Calculated properties

Crystal & Symmetry & System & Functional & Remark & Result \\
\hline
Nb$_2$Os & P$\bar{3}$m1 & - & HSE12s & - & volume 16.2 A^3/atom \\
HfZrS2Se2 & Cm & +3% uniaxial strain along [010], other dimensions held & HSE06+D3 & - & theoretical band gap 1.44 eV \\
Ga3C & R-3m & - & PBEsol & - & density 6.501 g/cm3; mean nearest-neighbor separation 2.304 Å; cell length a 3.186 Å; unit cell dimension c 19.28 Å; Ga-site bond distance averaged over the first neighbor shell 2.712 Å \\
NbSn$_3$S$_8$ & P$\bar{3}$m1 & under an applied pressure of 1 GPa & r2SCAN+D3(BJ) & - & near-Fermi-level density of states (DOS, window half-width ≈ 0.4 eV) 0.287 states/eV per atom \\
Zn$_2$GaPN$_4$ & I$\bar{4}$ & - & optPBE-vdW & without LO-TO splitting & top zone-centre optical mode 833 cm-1 \\
Mg2CdZnS4 & P-42m & - & LDA & - & static dielectric constant κ 7.8 \\
Cs$_4$Sr$_4$AsPBi$_2$ & I4mm & - & r²SCAN & doubtful & hole effective mass m$_h$* harmonically averaged over directions 0.944 m0 \\
BiSbAlS$_4$Cl & Cm & - & SevenNet-l3i5+D3(BJ) (machine-learned potential) & - & bulk modulus K 39 GPa \\